Formula  Space group  Case  Theory  Remark  Result
alpha-Al2O3  R-3c  interstitial C, net spin 1 μB at charge +1 and 0 μB at charge 0, in a metastable form at charge +1  HISS  one charge is never the lowest (negative U); such values missed their lab check  FWHM at 0 K of the luminescence from electron capture by a centre of charge +1 0.87 eV; emission FWHM at 0 K for hole capture in charge state 0 0.83 eV
InP  -  H_i defect, total spin moment of 1 μB in the 0 charge state and 0 μB in the -1 charge state, with a metastable structure in the 0 charge state  DD-r²SCAN  one charge is never the lowest (negative U); such values missed their lab check  FWHM at 0 K of the luminescence from electron capture by a centre of charge 0 0.17 eV